Calculated properties

Compound & Space group & Method & Remark & Pd$_2$B–Pt$_2$B mixing energy (Pnnm endmembers as reference) [meV/atom] \\
\hline
Pd3Pt5B4 & Cm & WC & doubtful: it includes the strain energy of another functional's geometry & -17.37 \\